Pb7S2Se5 (C2/m) by DFT (PBEsol) => mean distance from the Pb site to its 6 nearest neighbours 3.019 Å
Sr2PbSnO6 (C2/m) by DFT (PBE) => mean distance from the Pb site to its 6 nearest neighbours 2.204 Å
Ba2SrPb3O9 (Pm) by DFT (PBEsol) => mean distance from the Pb site to its 6 nearest neighbours 2.149 Å
Pb8S3Se5 (P2/m) by DFT (PBEsol) => mean distance from the Pb site to its 6 nearest neighbours 3.011 Å